DFT results

Zr3Zn4In2 (C2/m)
functional: DFT (r2SCAN)
wavelength (dip in reflectance): 440 nm
reflectance (dip in reflectance): 41 %

MgAg3Zn3 (P63/m)
functional: DFT (r2SCAN)
wavelength (dip in reflectance): 480 nm
reflectance (dip in reflectance): 54 %

La$_2$AgGa (Fm$\bar{3}$m)
functional: DFT (r2SCAN)
wavelength (dip in reflectance): 630 nm
reflectance (dip in reflectance): 54 %

Mg$_2$Zn$_2$Al$_3$ (C2/m)
functional: DFT (r2SCAN)
wavelength (dip in reflectance): 680 nm
reflectance (dip in reflectance): 75 %

MgZr$_2$In$_3$ (Cmmm)
functional: DFT (r2SCAN)
wavelength (dip in reflectance): 620 nm
reflectance (dip in reflectance): 48 %

ScRuPdAl (Pmmm)
functional: DFT (r2SCAN)
wavelength (dip in reflectance): 400 nm
reflectance (dip in reflectance): 42 %

Ti$_5$NbCo$_4$ (P4/mmm)
functional: DFT (r2SCAN)
wavelength (dip in reflectance): 560 nm
reflectance (dip in reflectance): 50 %

Ba$_2$SrYO$_4$ (P2/m)
functional: DFT (r2SCAN)
wavelength (dip in reflectance): 480 nm
reflectance (dip in reflectance): 4 %